Ga_i point defect near the interface of a-Al2O3 on a-InGa3Zn2O8, 1.8 Å from interface 1 on the a-InGa3Zn2O8 side, q = +3: 4 O neighbours, q = +1: 3 O + 1 Zn neighbours by DFT-HSE06 (remark: one site in one model; this method missed its lab check) -> isotropic Ga-69 hyperfine coupling of the atom with the most spin (charge state +2) 3347.3 MHz
nitrogen-vacancy–oxygen complex near the interface of Si3N4-capped polar GaN, 1.5 Å deep in a-Si3N4 on Ga-face GaN (0001), interface 1 by DFT-HSE06 (remark: one site in one model; this method missed its lab check) -> isotropic Ga-69 hyperfine coupling of the atom with the most spin (charge state 0) 3090.7 MHz